Task: estimate the r2SCAN+rVV10 result for Ni9Si2Sb [P4/mmm].
Answer: formation energy -0.32 eV atom⁻¹

Q: What does LDA give for Al2In4N4SbP [Cm] (remark: doubtful: it includes the strain energy of another functional's geometry)?
A: The formation energy is -0.32 eV atom⁻¹.

Q: What does PET-MAD-S 1.6 (machine-learned potential) give for Fr6H2BrF3 [Cm]?
A: The formation energy is -1.68 eV atom⁻¹.

Q: What does MACE-MPA-0 (machine-learned potential) give for Y5RuAg4 [P4/mmm]?
A: The formation energy is -0.36 eV atom⁻¹.